r2SCAN meta-GGA predicts that B4P2AsSb (space group Pmm2) (-1% uniaxial strain along [001]) has a unit cell dimension a of 3.374 angstrom, a b lattice parameter of 6.759 angstrom, a unit-cell parameter c of 4.746 angstrom, a mass per unit volume of 4.631 g/cc, an average nearest-neighbor distance of 2.027 angstrom and a min. P–1NN distance of 1.990 angstrom.

GFN1-xTB (tight binding) predicts that MoSSe (space group P-6m2) (-2.4% uniaxial strain along [1-100], other dimensions held) (remark: doubtful: it relaxed to a cell whose proportions differ from the given one's by over 8%) has an elastic strain energy of 4.928 meV/atom and an applied uniaxial stress (σ > 0 for tension) of -3.575 GPa.